When the palladium gold telluride Pd3Au3Te8 (R-3m) is calculated with r2SCAN+rVV10, the states at the Fermi level per eV per atom of its element (Pd 4d) is 0.40, the states at the Fermi level per eV per atom of its element (Au 5d) is 0.24, the states at the Fermi level per eV per atom of its element (Te 5s) is 0.034 and the states at the Fermi level per eV per atom of its element (Te 5p) is 0.71. We ran DFT-r2SCAN on Er(SeO3)F (P2_1/c) and found that its bulk modulus is 75 GPa. When the hafnium titanium aluminum carbide HfTi2AlC (P4/mmm) is calculated with DFT-r2SCAN, the states at the Fermi level per eV per atom of its element (Hf 5d) is 0.79, the states at the Fermi level per eV per atom of its element (Ti 3d) is 1.13, the states at the Fermi level per eV per atom of its element (Al 3p) is 0.068 and the states at the Fermi level per eV per atom of its element (C 2p) is 0.063. We ran r2SCAN shifted to the HSE06 gap on CaHAsO4 (P2/c) and found that its refractive index at long wavelengths is 1.71, its electronic permittivity is 2.92, its refractive index at 589 nm is 1.73, its birefringence at long wavelengths is 0.063, its birefringence at 589 nm is 0.065 and its Abbe number is 57. Experimentally, CaHAsO4 (weilite, P-1) has a refractive index of 1.688 (at 589 nm).